Simulation summary

Calculations on an ordered monolayer of the phosphonic acid C11H25O4P (R-PO(OH)2 → RPO3H* + H*, R = 11-hydroxyundecyl, H* on a surface anion) on clean rutile TiO₂(110) (2.61 molecules per nm², 1 per cell) with rev-vdW-DF2 (remark: not checked against measurements; sensitive to the slab's thickness) yield a reaction energy per molecule (from the uncoated surface and the gas, negative if favourable) of -3.45 eV and a reaction energy per area (from the uncoated surface and the gas, negative if favourable) of -9.0 eV/nm².
With optB86b-vdW on r²SCAN geometries, we obtain for vacancy-assisted Ca migration in Ta (tantalum) (space group Im3̄m) (on Ta's site, paired with a vacancy of Ta) (remark: not checked against measurements; may not be converged with the cell's size) a solute-vacancy binding energy (positive if they attract) of 1.07 eV.
Calculations on the gas-phase reaction MoO2(acac)2 + C6H5OH → MoO(OC6H5)(acac)2(OH) (second reactant: a molecular model of a phenolic hydroxyl; surface modeled: an oxidised carbon mask, or a resist; acac: acetylacetonate) with ωB97X-V yield a Hirshfeld charge on the Mo in the product of 1.00 e.
Calculations on a near-interface O vacancy with incorporated H in the HfO₂/Ge(001) stack (0.4 Å into the amorphous HfO2 from interface 1, the upper (001) face of Ge against HfO2) with HSE06 hybrid DFT (remark: one site in one model; the passivant doesn't stay bonded at the defect) yield a net spin moment (charge state +1) of 0.00 μB, a length of the H atom's shortest bond, to O (charge state +1) of 0.979 Å and an intrinsic atomic orbital (IAO) charge of the H atom (charge state +1) of 0.40 e.
Calculations on the reaction Si2H6* → 2 SiH3* on Si-terminated tetragonal MoSi2(112) precovered with 4.0 N(CH3)2 per nm² (1.24 nm² cell) with optB88-vdW//rev-vdW-DF2 (remark: the same calculation in rev-vdW-DF2 missed its lab check on clean surfaces' barriers; the barrier may be too high, as the path starts above the reactants' lowest state) yield an activation barrier from the adsorbed reactant of 1.51 eV, an energy of the transition state relative to the gas-phase reactant of 1.04 eV and an energy of the transition state less that on the clean surface, both relative to the gas of 0.84 eV.
Calculations on AlN(101̄0) + 13.0 Cl/nm² (adsorbed on the bare surface) (0.93 nm² cell) with r²SCAN+rVV10 (remark: a rebuilt layer, which a real surface needn't reach) yield a mean Bader charge after the modification (surface N bonded to 1 Cl of the added atoms) of -1.67 e and a mean length of the intact back bonds to Al after the modification (surface N bonded to 1 Cl of the added atoms) of 1.898 Å.
With r2SCAN meta-GGA, we obtain for an In atom (with a share of the trapped electrons; neighbours O at 2.07, 2.19 and 2.27 Å; nearest metal In at 3.05 Å; 4.07 Å from the defect) at interstitial H (charge -1; as a hydroxyl; nearest metals In at 2.6 Å, In at 2.7 Å, In at 2.8 Å, In at 2.8 Å and In at 2.9 Å) in amorphous form of In₂O₃ (remark: a learned potential made the glass; metals trap two of the electrons, and in HSE06 such forms are almost never as stable as charge +1; includes a lasting rearrangement of the glass) a gain of s electrons in the atom's sphere (relative to the same atom without the defect) of 0.15.
Calculations on Ni on Si's site in 3C-SiC (space group F-43m) (3C polytype, charge -1, spin 3/2, about Td symmetry, nucleus: Si with 4 C at 1.88 to 1.89 Å, 6.16 Å from the atom with the most spin, mean of 12 alike) with r²SCAN on HSE06 geometries yield a net spin on the atom (in its Voronoi cell) of 0.002 electrons.
With RPBE//r²SCAN+rVV10, we obtain for the etch step (*O)3SiF + HF(g) → (*O)2SiF2 + *OH (HF breaking the Si-O back bond; biaxially strained by +2%) on α-cristobalite SiO2(101) with 4.9 single silanols per nm² (1.70 nm² cell) (remark: r2SCAN+rVV10 missed its lab check on barriers; a higher saddle may lie on the way) an activation barrier (from the adsorbed state) of 1.54 eV, a transition-state energy (relative to the separated reactants) of 1.14 eV and a reverse barrier of 0.71 eV.
With optB88-vdW on rev-vdW-DF2 geometries, we obtain for an ordered monolayer of C6H6O (R-OH → RO* + H*, R = phenyl, H* on a surface anion) on clean GaN(101̄0) surface (4.06 molecules per nm², 2 per cell) (remark: not checked against measurements) a reaction energy per molecule (from the uncoated surface and the gas, negative if favourable) of -3.06 eV.
Calculations on Cd solute in ZrC (zirconium carbide) (space group Fm3̄m) (rich limits set by the pure elements or spontaneous vacancies, ignoring other compounds) with optB86b-vdW on r²SCAN geometries (remark: the same calculation in r2SCAN missed its lab check; this route is in doubt) yield an equilibrium activation energy of diffusion by Zr vacancies, from its most stable site (Zr-rich) of 11.78 eV and an equilibrium activation energy of diffusion by Zr vacancies, from its most stable site (C-rich) of 8.27 eV.
With HSE06 on r²SCAN geometries, we obtain for ZnTe (F-43m) with 6.25% of the Te atoms replaced by Sb (1.1×10²¹ cm⁻³) (periodic array of neutral dopants, at the undoped r2SCAN+rVV10 lattice, no spin-orbit coupling) (remark: not checked against measurements) a Fermi level below the valence band edge (undoped host with as many holes in jellium) of 0.260 eV.